Within rev-vdW-DF2, trigonal NbMoW2S8 (P3m1, No. 156) (under 4 GPa pressure) is found to have an average DOS within approximately ±0.4 eV of the Fermi level of 0.190 states/eV per atom.
monoclinic Nb2TaN3 (C2/m, No. 12) (under 5 GPa pressure) was studied in GGA-PBE, where its average DOS within approximately ±0.4 eV of the Fermi level equals 0.377 states/eV per atom.
Within DFT-LDA, tetragonal Mn2HfSr3O9 (P4mm, No. 99) is found to have an average DOS within approximately ±0.4 eV of the Fermi level of 0.392 states/eV per atom and a maximum site-projected spin moment of 2.565 Bohr magnetons.
orthorhombic Nb3HfO8 (Pmmm, No. 47) ((001) plane strained biaxially by +1.6%) was studied in GGA-PBE, where its average DOS within approximately ±0.4 eV of the Fermi level equals 0.526 states/eV per atom, its strain energy per atom equals 10.43 meV/atom and its average in-plane stress (σ_xx + σ_yy)/2 (tensile > 0) equals 7.565 GPa.
PtAs (P63/mmc) was studied in r²SCAN, where its average DOS within approximately ±0.4 eV of the Fermi level equals 0.467 states/eV per atom.
monoclinic SnGaIn10 (C2, No. 5) was studied in GGA-PBEsol, where its average DOS within approximately ±0.4 eV of the Fermi level equals 0.469 states/eV per atom.
Within GGA-PBE, tetragonal Nb5Si3 (I4/mcm, No. 140) ((001) plane strained biaxially by +2%) is found to have an average DOS within approximately ±0.4 eV of the Fermi level of 0.444 states/eV per atom.
Within r2SCAN+SOC, Nb2W3S5Se5 (Cm) is found to have an average DOS within approximately ±0.4 eV of the Fermi level of 0.300 states/eV per atom.
orthorhombic ordered Nb0.75Ta0.25O2 (C222, No. 21) (under 4 GPa pressure) was studied in GGA-PBEsol (remark: doubtful: the average over energy may be far from the value at the Fermi level itself, and can even change the other way), where its average DOS within approximately ±0.4 eV of the Fermi level equals 0.202 states/eV per atom.
trigonal Bi4InAu3 (P-3m1, No. 164) was studied in GGA-PBE, where its average DOS within approximately ±0.4 eV of the Fermi level equals 0.425 states/eV per atom.
Within GGA-PBE, ZrTa6C7 (R-3m) (+2% uniaxial strain along [0001]) is found to have an average DOS within approximately ±0.4 eV of the Fermi level of 0.297 states/eV per atom.
Within SCAN, orthorhombic TiWO4 (Pmmm, No. 47) (+3% biaxial strain in (100), no Poisson relaxation) is found to have an average DOS within approximately ±0.4 eV of the Fermi level of 0.443 states/eV per atom.
Within AM05, hexagonal Fe6LuGe3Si3 (P-6m2, No. 187) ((0001)-layered antiferromagnetic order) is found to have an average DOS within approximately ±0.4 eV of the Fermi level of 0.755 states/eV per atom and a maximum site-projected spin moment of 1.364 Bohr magnetons.
NiSi (P4/mmm) was studied in vdW-DF-cx, where its average DOS within approximately ±0.4 eV of the Fermi level equals 0.344 states/eV per atom.
monoclinic Al3Cu3MoNb (Pm, No. 6) (shear strain of +3% between the [100] and [010] directions) was studied in GGA-PBE, where its average DOS within approximately ±0.4 eV of the Fermi level equals 0.556 states/eV per atom, its strain energy per atom equals 4.558 meV/atom and its shear stress equals 3.348 GPa.
Within PBE+D3(BJ), Nb2W2Se7Te (Cm) (-1.5% biaxial strain in the (100) plane) (remark: doubtful) is found to have an average DOS within approximately ±0.4 eV of the Fermi level of 0.489 states/eV per atom.